DFT results

Formula, Symmetry, System, Functional, Result
InGa2NSb2, Cm, -, PBEsol, compression modulus 64 GPa
rock-salt InN, -, "+1% strain along [111], no Poisson relaxation", r2SCAN+rVV10, "ΔE vs. the undeformed cell 1.241 meV per atom; uniaxial stress (+ tensile, − compressive) 3.597 GPa"
intermetallic Nb₃Ru, Pm3̄n, -, HISS, D(E) averaged from about 0.2 eV below to about 0.2 eV above E_F 0.512 states/eV per atom
intermetallic LaZnGa₃, I4̄m2, -, BEEF-vdW, E_form -0.5 eV atom⁻¹